{"formula": "monoclinic Au3InSn", "sg": "P21/m", "xc": "DFT (r2SCAN)", "Au 5d partial density of states at the Fermi level per eV per Au atom": 0.084, "In 5s partial density of states at the Fermi level per eV per In atom": 0.14, "In 5p partial density of states at the Fermi level per eV per In atom": 0.40, "Sn 5s partial density of states at the Fermi level per eV per Sn atom": 0.082, "Sn 5p partial density of states at the Fermi level per eV per Sn atom": 0.49}
{"formula": "orthorhombic YbCrSb3", "sg": "Pbcm", "xc": "DFT (r2SCAN)", "Yb 5d partial density of states at the Fermi level per eV per Yb atom": 0.16, "Yb 4f partial density of states at the Fermi level per eV per Yb atom": 0.63, "Cr 3d partial density of states at the Fermi level per eV per Cr atom": 0.58, "Sb 5s partial density of states at the Fermi level per eV per Sb atom": 0.026, "Sb 5p partial density of states at the Fermi level per eV per Sb atom": 0.22}
{"formula": "tetragonal MnNi9Si2", "sg": "P4/mmm", "xc": "DFT (r2SCAN)", "Mn 3d partial density of states at the Fermi level per eV per Mn atom": 0.22, "Ni 3d partial density of states at the Fermi level per eV per Ni atom": 0.71, "Si 3p partial density of states at the Fermi level per eV per Si atom": 0.20}
{"formula": "monoclinic Ca6IrAu2", "sg": "P21/c", "xc": "DFT (r2SCAN)", "Ca 3d partial density of states at the Fermi level per eV per Ca atom": 0.33, "Ir 5d partial density of states at the Fermi level per eV per Ir atom": 0.12, "Au 5d partial density of states at the Fermi level per eV per Au atom": 0.024}
{"formula": "monoclinic BaAu2BiSb", "sg": "P21/m", "xc": "r2SCAN+rVV10", "Ba 5d partial density of states at the Fermi level per eV per Ba atom": 0.22, "Au 5d partial density of states at the Fermi level per eV per Au atom": 0.12, "Bi 6s partial density of states at the Fermi level per eV per Bi atom": 0.017, "Bi 6p partial density of states at the Fermi level per eV per Bi atom": 0.46, "Sb 5s partial density of states at the Fermi level per eV per Sb atom": 0.052, "Sb 5p partial density of states at the Fermi level per eV per Sb atom": 0.53}
{"formula": "Sc4Ru5Ga", "sg": "P4/mmm", "xc": "DFT (r2SCAN)", "Sc 3d partial density of states at the Fermi level per eV per Sc atom": 0.32, "Ru 4d partial density of states at the Fermi level per eV per Ru atom": 1.15, "Ga 4s partial density of states at the Fermi level per eV per Ga atom": 0.024, "Ga 4p partial density of states at the Fermi level per eV per Ga atom": 0.16}
{"formula": "orthorhombic TbCoSn", "sg": "Pnma", "xc": "DFT (r2SCAN)", "Tb 5d partial density of states at the Fermi level per eV per Tb atom": 0.54, "Co 3d partial density of states at the Fermi level per eV per Co atom": 0.67, "Sn 5s partial density of states at the Fermi level per eV per Sn atom": 0.010, "Sn 5p partial density of states at the Fermi level per eV per Sn atom": 0.18}
{"formula": "Nb4AuC2As", "sg": "P-6m2", "xc": "DFT (r2SCAN)", "Nb 4d partial density of states at the Fermi level per eV per Nb atom": 0.49, "Au 5d partial density of states at the Fermi level per eV per Au atom": 0.15, "C 2p partial density of states at the Fermi level per eV per C atom": 0.057, "As 4s partial density of states at the Fermi level per eV per As atom": 0.013, "As 4p partial density of states at the Fermi level per eV per As atom": 0.15}
{"formula": "tetragonal Ti2Nb2Co", "sg": "I4/mmm", "xc": "DFT (r2SCAN)", "Ti 3d partial density of states at the Fermi level per eV per Ti atom": 0.80, "Nb 4d partial density of states at the Fermi level per eV per Nb atom": 0.94, "Co 3d partial density of states at the Fermi level per eV per Co atom": 0.26}
{"formula": "tetragonal Ba2PdPt3Zn4", "sg": "P-4m2", "xc": "DFT (r2SCAN)", "Ba 5d partial density of states at the Fermi level per eV per Ba atom": 0.31, "Pd 4d partial density of states at the Fermi level per eV per Pd atom": 0.15, "Pt 5d partial density of states at the Fermi level per eV per Pt atom": 0.14, "Zn 3d partial density of states at the Fermi level per eV per Zn atom": 0.005}
{"formula": "Sc3AlN", "sg": "Cmmm", "xc": "DFT (r2SCAN)", "Sc 3d partial density of states at the Fermi level per eV per Sc atom": 0.75, "Al 3p partial density of states at the Fermi level per eV per Al atom": 0.22, "N 2p partial density of states at the Fermi level per eV per N atom": 0.028}
{"formula": "hexagonal Y6TiBi2", "sg": "P-62m", "xc": "r2SCAN+rVV10", "Y 4d partial density of states at the Fermi level per eV per Y atom": 0.76, "Ti 3d partial density of states at the Fermi level per eV per Ti atom": 0.75, "Bi 6s partial density of states at the Fermi level per eV per Bi atom": 0.007, "Bi 6p partial density of states at the Fermi level per eV per Bi atom": 0.076}